Simulation summary

Ba2HgO3 (R-3m) by ensemble Monte Carlo (on r2SCAN's valleys corrected by HSE06) -> μe along the field (Monte Carlo, 600 K) 2 cm2/V·s, electron ⟨E⟩ at 100 kV/cm, 600 K 0.092 eV, average electron velocity over the first 50 nm at 100 kV/cm and 600 K 0.02 10⁷ cm/s, electron drift velocity at 100 kV/cm and 600 K 0.02 10⁷ cm/s
chalcopyrite copper aluminum ditelluride by r2SCAN+rVV10 -> density 5.31 g/cm3, decomposition energy (negative if stable) -32 meV atom⁻¹, cohesive energy (E_coh) 3.62 eV/atom; vs experiment: density 5.5 g/cm³ (chalcopyrite)
iron(II) oxide (FeO) (No. 15) by HSE -> κ-weighted median phonon MFP (HSE06, BTE, 300 K) 15.6 nm, relative contribution of four-phonon processes to the scattering of heat-carrying modes at 300 K, from the Boltzmann transport equation with HSE06 8.1 %
spinel Y2CdSe4 (Fd-3m) by r2SCAN+rVV10 -> shear modulus 19 GPa, E-modulus 51 GPa